HSE predicts that a V_Zn^{0} center in ordered Zr0.5Ti0.5Zn2 (F-43m) (24-atom supercell, elemental reference states) (remark: doubtful: it includes the strain energy of another functional's geometry) has an E_f of 1.7 eV.
HSE gives a V_In^{0} center (site 1 of 2) in Cu2In2SiS6 (Cc) (44-atom supercell, elemental reference states) (remark: doubtful: it includes the strain energy of another functional's geometry) an E_f of 4.0 eV.
r2SCAN+D3(BJ) predicts that a V_Mg^{0} center (9-fold site) in MgCuAs (Pnma) (48-atom supercell, elemental reference states) (remark: doubtful) has an E_f of 1.3 eV.
MACE-MPA-0 (machine-learned potential) predicts that an O_i^{0} center in BaZnGa2Al (I-4m2) (25-atom supercell, elemental reference states) has an E_f of -3.4 eV.
HSE gives a neutral S vacancy (site 2 of 6) in NaYP2S6 (P-1) (40-atom cell, from the pure elements) an E_f of 1.1 eV.
GGA-PBEsol gives a S_Te^{0} center (site 1 of 4) in Pb5SnS2Te4 (Pm) (24-atom supercell, elemental reference states) an E_f of -0.2 eV.
GGA-PBEsol predicts that a V_Cl^{0} center (next to 2 Gd) in Gd2SCl4 (C2/c) (28-atom supercell, elemental reference states) has an E_f of 3.0 eV.
HSE gives a Co_Zr^{0} center in Zr3Ti3CoSe2 (P31m) (27-atom supercell, elemental reference states) (remark: doubtful: it includes the strain energy of another functional's geometry) an E_f of 2.9 eV.